DFT results

Within PBEsol, rhombohedral Al5Sb4Bi in #160 is found to have an effective mass of electrons of 0.06 m_e. Within GLLB-SC, TaNbO5 in Pm (-1.5% uniaxial strain along [100]) (remark: doubtful) is found to have an effective mass of electrons of 0.72 m_e. Within mBJ, orthorhombic magnesium silicon nitride in #33 (-0.8% biaxial strain in the (001) plane) is found to have an effective mass of electrons of 0.38 m_e. rutile titanium dioxide was studied in r2SCAN (remark: doubtful), where its effective mass of electrons equals 0.86 m_e. As measured, TiO2 (anatase, I41/amd) has an electron mass of 1 m_e (smallest effective mass, slightly oxygen-deficient).